According to PET-OMat-S (machine-learned potential), As1 Cd4 I2 Sb1 (I-4) has a V/N of 37.8 Å³/atom. According to PET-OMat-S (machine-learned potential), Ba2 O6 Sb1 V1 (Fm-3m) has an elastic tensor component C11 of 144.5 GPa, an elastic tensor component C12 of 146.5 GPa and an elastic tensor component C44 of 93.47 GPa. According to DFT-r2SCAN, RbKO2 (C2/c) (+1.5% uniaxial strain along [001]) has a V/N of 20.6 Å³/atom. According to SG4, Bi1 O1 S1 (I4/mmm) has a V/N of 18.4 Å³/atom. According to HSE06+D3(BJ), In1 S1 Sb1 Se2 (P3m1) (+3% shear strain between [11-20] and [1-100]) has a wavenumber of the lowest-lying optical phonon at the Brillouin zone centre (negative if imaginary) of 41.36 cm⁻¹. According to r2SCAN+D3(BJ)-ATM, Cd1 K2 S4 Sn1 (I-4) has an electron band mass of 0.37 m₀. According to DFT (LDA), MgYPdAu (F-43m) has an electronic density of states near the Fermi level (within about 0.2 eV) of 0.537 states/eV per atom, a mean Fermi speed of 7.061 10⁵ m/s, a Voigt–Reuss–Hill shear modulus of 20.66 GPa, an isotropic Young's modulus in the Voigt–Reuss–Hill (VRH) scheme of 58.25 GPa, an elastic tensor component C11 of 137.2 GPa and an elastic tensor component C12 of 91.97 GPa. At the MACE-MPA-0 (machine-learned potential) level, ordered Hf0.5Zr0.5Si0.5Ge0.5O4 (I-4m2) shows a Voigt–Reuss–Hill shear modulus of 84.61 GPa, an isotropic Young's modulus in the Voigt–Reuss–Hill (VRH) scheme of 222.2 GPa, an elastic tensor component C11 of 340.7 GPa, an elastic tensor component C12 of 70.28 GPa, an elastic tensor component C13 of 139.9 GPa and an elastic tensor component C33 of 443.7 GPa. At the DFT-r2SCAN level, CrMn2Ni (Fm-3m) (remark: doubtful) shows a Voigt–Reuss–Hill shear modulus of 54.95 GPa, an isotropic Young's modulus in the Voigt–Reuss–Hill (VRH) scheme of 145.0 GPa, an elastic tensor component C11 of 173.6 GPa, an elastic tensor component C12 of 113.3 GPa, an elastic tensor component C44 of 82.13 GPa and a ν_VRH of 0.319. According to DFT-PBEsol, Ga1 Mo2 (I4/mmm) has a resistivity ρ at 300 K of 53.5 micro-ohm cm. At the DFT-PBEsol level, B1 Ru1 (I41md) shows a resistivity ρ at 300 K of 25.2 micro-ohm cm. At the DFT-PBEsol level, CsRbK2O4 (C2) (remark: doubtful) shows a reciprocal of the direction-averaged inverse hole effective mass of 6.668 m₀.